First-principles data

a-InGaZnO4 obtained at a quenching rate of 270 K ps⁻¹, Zn atom (bonded to 5 O; to 4 O without the defect; 2.72 Å from the defect) at an O vacancy holding two H (charge +2; as one H on metal and a hydroxyl; the missing O was bonded to 2 In, 1 Ga and 1 Zn; nearest metals Ga at 1.7 Å, Zn at 2.2 Å, In at 2.3 Å, In at 2.3 Å and In at 3.7 Å) by LAK on r²SCAN geometries (remark: such values missed their lab check; a learned potential made the glass) → quadrupole coupling C_Q of ⁶⁷Zn 24.0 MHz
SiO2(101) (α-cristobalite, 4.9 single Si-OH/nm²), ordered monolayer of the silanetriol C4H12O3Si (O-H* + R-Si(OH)3 → O-Si(OH)2R* + H2O, R = butyl) by BEEF-vdW on rev-vdW-DF2 geometries (remark: this kind of calculation missed its lab check; the silanes aren't cross-linked) → packing density with the lowest energy per molecule (out of 2.45 and 4.9) 2.45 molecules/nm²